Computed values

Within r2SCAN+rVV10//rev-vdW-DF2, the reaction Ru(dmbd)(CO)3* + O* → Ru(dmbd)(CO)2* + CO2* on Ru(0001) precovered with 5.0 O per nm² (1.59 nm² cell, dmbd: 2,3-dimethylbutadiene) (remark: the same calculation in rev-vdW-DF2 missed its lab check on clean surfaces' barriers; only an estimate, as no saddle converged) is found to have an activation energy E_a (reference: reactants adsorbed separately) of 2.06 eV. Within rev-vdW-DF2, the reaction MoO₂Br₂* + B* → MoO₂Br* + BBr* on the Mo(110) surface (remark: this method missed its lab check) is found to have an activation energy E_a (reference: reactants adsorbed separately) of 1.04 eV.